Computed values

CoBr2, 2D sheet, strained +1.5% along both in-plane axes; PBE; magnetic moment 1.0 μB per atom
InRb3 (Fm-3m, #225), at p = 6 GPa; PBEsol; volume 34 Å³ per atom
Ta2Zn4O9 (P-3c1, #165), (10-10) in-plane biaxial strain of +1%; LDA; computed smallest direct gap 3.042 eV
Hg4SSeTe2 (P3m1, #156); Stillinger-Weber (force field) (remark: without LO-TO splitting); highest zone-center phonon 323 cm⁻¹